compound & space group & functional & remark & result \\
\hline
Zr₃Pd₄Bi₄ & #121 & r²SCAN & - & formation energy per atom -0.60 eV per atom \\
Pm-3m NbRh3(100) on I-42d CuAlTe2(001) & - & r2SCAN+rVV10 with HSE06 band edges & this method failed a lab check: a barrier's change between two metals on one substrate & electron injection barrier 1.76 eV; hole injection barrier 0.355 eV \\
monoclinic TiS₃(101)/cubic In₂O₃(100) heterojunction, lattice match 2 & - & r2SCAN+rVV10 with HSE06 band edges & - & hole barrier from TiS₃ into In₂O₃ 2.14 eV; electron barrier from In₂O₃ into TiS₃ 0.626 eV \\
P42/mnm MgTa2O6(100) on P42/mnm SnO2(100) & - & r2SCAN+rVV10 & - & ideal work of separation 3.12 J/m2; shortest interatomic distance across the interface 1.99 Å; interfacial dipole energy -0.536 eV \\
zinc-blende ZnTe(110)/rhombohedral NaScO₂(10-14) heterojunction & - & r2SCAN+rVV10 with HSE06 band edges & - & hole barrier from ZnTe into NaScO₂ 1.70 eV; electron barrier from NaScO₂ into ZnTe -2.06 eV \\
Lu₃Pd₂In₃ & #189 & r²SCAN & - & rigidity modulus 37 GPa; Young's modulus E 98 GPa \\
Pa-3 RuS2(100) on Fm-3m NiO(100) & - & r2SCAN+rVV10 & - & ideal work of separation 1.02 J/m2; shortest interatomic distance across the interface 2.36 Å; interfacial dipole energy -0.0502 eV \\
Fe(110) on MoN(10−10) (δ-MoN structure) & - & r2SCAN+rVV10 & - & ideal work of separation 3.57 J/m2; work of adhesion (lesser of the work of separation and twice the metal surface energy) 3.57 J/m2; contact angle 75.1 deg; interfacial separation 1.64 Å \\
tetragonal CuGaS₂(101)/tetragonal InGaP₂(100) [zincblende (110)] interface & - & r2SCAN+rVV10 & - & ideal work of separation 0.955 J/m2; shortest interatomic distance across the interface 2.17 Å; interfacial dipole energy 0.189 eV \\
Fd-3m Ge(100) on Fm-3m BaO(100) & - & r2SCAN+rVV10 with HSE06 band edges & - & hole barrier from Ge into BaO 3.15 eV; electron barrier from BaO into Ge 0.592 eV \\
hexagonal MgTe(11-20)/ferroelectric orthorhombic HfO₂(110) heterojunction, lattice match 2 & - & r2SCAN+rVV10 with HSE06 band edges & - & hole barrier from MgTe into HfO₂ 3.39 eV; electron barrier from HfO₂ into MgTe 0.465 eV \\
PtTe2 on Mo0.5W0.5Te2 & - & r2SCAN+rVV10 with HSE06 band edges & - & electron barrier from Mo₀.₅W₀.₅Te₂ into PtTe₂ -0.206 eV \\
Pnma ZrGe(001) on Pnma HfSi(001) & - & r2SCAN+rVV10 & - & ideal work of separation 3.88 J/m2; shortest interatomic distance across the interface 2.52 Å; contact potential across the interface 0.00541 eV \\
Cd₀.₆₂₅Zn₀.₃₇₅Se/Zn₀.₂₅Cd₀.₆₈₇₅Mg₀.₀₆₂₅S₀.₈₇₅Te₀.₁₂₅ heterostructure, pseudomorphic on InP(001) & - & HSE06 + SOC & - & electron barrier from Cd0.625Zn0.375Se into Zn0.25Cd0.6875Mg0.0625S0.875Te0.125 0.112 eV; hole barrier from Cd0.625Zn0.375Se into Zn0.25Cd0.6875Mg0.0625S0.875Te0.125 0.153 eV; calculated E_g(Cd0.625Zn0.375Se) 1.62 eV; calculated E_g(Zn₀.₂₅Cd₀.₆₈₇₅Mg₀.₀₆₂₅S₀.₈₇₅Te₀.₁₂₅) 1.88 eV \\
PtTeS on PbI2 & - & r2SCAN+rVV10 with HSE06 band edges & this method failed a lab check: barrier for holes & hole barrier from PbI₂ into PtTeS -0.365 eV \\
Fm-3m TiN(100) on P-421m BaSe3(100) & - & r2SCAN+rVV10 & - & shortest interatomic distance across the interface 2.57 Å; interfacial dipole energy -1.38 eV \\